First-principles data

Calculations on TmCrTeO6 (P-31c) with r²SCAN+rVV10 yield a mass per unit volume of 6.94 g/cm^3 and an E_hull (compound itself excluded from the hull) of -3 meV/atom. Calculations on TiTa5Be2B (Fmm2) with r2SCAN meta-GGA yield a mass per unit volume of 12.78 g/cm^3, an E_hull (compound itself excluded from the hull) of 43 meV/atom, an energy of cohesion of 6.78 eV per atom and a Fermi-level density of states of 0.51 per eV per atom. With r2SCAN meta-GGA, we obtain for ZnAl2Se4 (Pm) a mass per unit volume of 4.25 g/cm^3, an E_hull (compound itself excluded from the hull) of 53 meV/atom and an energy of cohesion of 3.62 eV per atom. Measurements on ZnAl2Se4 (I-4) find a density of 4.37 g/cm³ (direct experimental density, not x-ray). With r2SCAN meta-GGA, we obtain for Ag3Fe(CN)6 (P-31m) a mass per unit volume of 3.10 g/cm^3, an E_hull (compound itself excluded from the hull) of 435 meV/atom and an energy of cohesion of 5.07 eV per atom. With DFT (PBE), we obtain for NdTeBr (P4/nmm) a mass per unit volume of 6.51 g/cm^3 and an E_hull (compound itself excluded from the hull) of 77 meV/atom. With r²SCAN+rVV10, we obtain for BaS (P63/mmc) a mass per unit volume of 4.38 g/cm^3 and an energy of cohesion of 5.04 eV per atom. In experiments on BaS (cubic, Fm-3m), the density is 4.25 g/cm³ (298 K). In experiments on BaS (rock salt, Fm-3m), the cohesive energy is 214.6 kcal/mol, or 4.653 eV per atom. With DFT (PBE), we obtain for hexagonal Ni2In (P63/mmc) a mass per unit volume of 9.09 g/cm^3, an E_hull (compound itself excluded from the hull) of 109 meV/atom, an energy of cohesion of 3.96 eV per atom and a Fermi-level density of states of 0.55 per eV per atom. With r2SCAN meta-GGA, we obtain for GdMg6Rh3 (P6/mmm) a mass per unit volume of 5.34 g/cm^3, an E_hull (compound itself excluded from the hull) of 124 meV/atom, an energy of cohesion of 3.39 eV per atom and a Fermi-level density of states of 0.40 per eV per atom. Calculations on CoSi3BP4 (P1) with DFT (PBE) yield a mass per unit volume of 3.47 g/cm^3, an E_hull (compound itself excluded from the hull) of 20 meV/atom and an energy of cohesion of 4.66 eV per atom. With r²SCAN+rVV10, we obtain for KLi2Ag3S3 (P63/mcm) a mass per unit volume of 4.16 g/cm^3, an E_hull (compound itself excluded from the hull) of 81 meV/atom and an energy of cohesion of 3.30 eV per atom. With r2SCAN meta-GGA, we obtain for FeCo2Ga5 (P42/m) a mass per unit volume of 7.29 g/cm^3, an energy of cohesion of 3.66 eV per atom and a Fermi-level density of states of 0.234 per eV per atom. With r²SCAN+rVV10, we obtain for monoclinic MnSb2S4 a mass per unit volume of 4.01 g/cm^3, an E_hull (compound itself excluded from the hull) of 69 meV/atom and an energy of cohesion of 3.53 eV per atom. Measurements on MnSb2S4 (Pnma) find a density of 4.512 g/cm³ (single crystal, 295 K, X-ray density, single-crystal X-ray diffraction). Calculations on Be2PN3 (Cc) with DFT (PBE) yield a mass per unit volume of 3.18 g/cm^3, an E_hull (compound itself excluded from the hull) of 2 meV/atom and an energy of cohesion of 5.44 eV per atom. With r²SCAN+U, we obtain for Li3MnF6 (C2/m) a mass per unit volume of 3.23 g/cm^3 and an E_hull (compound itself excluded from the hull) of 58 meV/atom. With r2SCAN meta-GGA, we obtain for BaTe2O7 (Imma) a mass per unit volume of 5.39 g/cm^3, an E_hull (compound itself excluded from the hull) of 119 meV/atom and an energy of cohesion of 4.08 eV per atom. Calculations on Li4NiFe3O8 (C2) with r2SCAN meta-GGA yield a mass per unit volume of 4.54 g/cm^3 and an energy of cohesion of 4.78 eV per atom. With r2SCAN meta-GGA, we obtain for Y2ZrPt2 (P4/mbm) a mass per unit volume of 9.66 g/cm^3, an energy of cohesion of 6.08 eV per atom and a Fermi-level density of states of 0.96 per eV per atom. Calculations on hexagonal DyPdAl with DFT (PBE) yield a mass per unit volume of 8.17 g/cm^3, an E_hull (compound itself excluded from the hull) of 9 meV/atom and a Fermi-level density of states of 0.73 per eV per atom. Calculations on Na2Pd3H9 (P-3m1) with r2SCAN meta-GGA yield a mass per unit volume of 4.80 g/cm^3, an E_hull (compound itself excluded from the hull) of 43 meV/atom, an energy of cohesion of 2.72 eV per atom and a Fermi-level density of states of 0.13 per eV per atom. With r²SCAN+rVV10, we obtain for NaBe4O4 (P-6m2) a mass per unit volume of 1.26 g/cm^3, an E_hull (compound itself excluded from the hull) of 269 meV/atom, an energy of cohesion of 5.54 eV per atom and a Fermi-level density of states of 0.11 per eV per atom. With r²SCAN+D4, we obtain for NaCl-type AgI a mass per unit volume of 6.91 g/cm^3 and an E_hull (compound itself excluded from the hull) of 21 meV/atom. Measurements on AgI (iodyrite, P63mc) find a density of 5.68 g/cm³. With r2SCAN meta-GGA, we obtain for BaPdPo (P63/mmc) a mass per unit volume of 8.00 g/cm^3, an E_hull (compound itself excluded from the hull) of 94 meV/atom, an energy of cohesion of 3.93 eV per atom and a Fermi-level density of states of 0.01 per eV per atom. With r²SCAN+U+rVV10, we obtain for WMoBr4Cl2 (C2/m) a mass per unit volume of 4.90 g/cm^3 and an E_hull (compound itself excluded from the hull) of 30 meV/atom. With r2SCAN meta-GGA, we obtain for RbKMn2N2 (P4mm) a mass per unit volume of 2.77 g/cm^3, an E_hull (compound itself excluded from the hull) of 85 meV/atom, an energy of cohesion of 3.25 eV per atom and a Fermi-level density of states of 0.27 per eV per atom. Calculations on VCO3 (R-3c) with r²SCAN+U yield a mass per unit volume of 3.76 g/cm^3. With DFT (PBEsol), we obtain for V5RuGa2 (P-4m2) a mass per unit volume of 7.86 g/cm^3 and a Fermi-level density of states of 1.17 per eV per atom. With r²SCAN+U, we obtain for FeO2 (Pbca) a mass per unit volume of 5.28 g/cm^3, an E_hull (compound itself excluded from the hull) of 331 meV/atom and a Fermi-level density of states of 0.13 per eV per atom. With r²SCAN+rVV10, we obtain for Y7As3Te3Cl6 (Cm) a mass per unit volume of 4.17 g/cm^3 and an energy of cohesion of 4.97 eV per atom. Calculations on Lu2Ru3Si5 (Ibam) with r2SCAN meta-GGA yield a mass per unit volume of 8.36 g/cm^3, an E_hull (compound itself excluded from the hull) of -46 meV/atom, an energy of cohesion of 5.94 eV per atom and a Fermi-level density of states of 0.14 per eV per atom. Calculations on Cu2O(SO4) (C2/m) with r2SCAN meta-GGA yield a mass per unit volume of 4.17 g/cm^3, an E_hull (compound itself excluded from the hull) of 14 meV/atom and an energy of cohesion of 4.21 eV per atom. When it is measured, the density is 4.171 g/cm³ (dolerophanite, 298 K, X-ray density, X-ray diffraction). With r2SCAN meta-GGA, we obtain for Ca3TeO6 (R-3) a mass per unit volume of 4.06 g/cm^3 and an energy of cohesion of 5.18 eV per atom. Calculations on Ti6PdSb (P63/mmc) with r2SCAN meta-GGA yield a mass per unit volume of 6.26 g/cm^3, an energy of cohesion of 4.69 eV per atom and a Fermi-level density of states of 0.688 per eV per atom.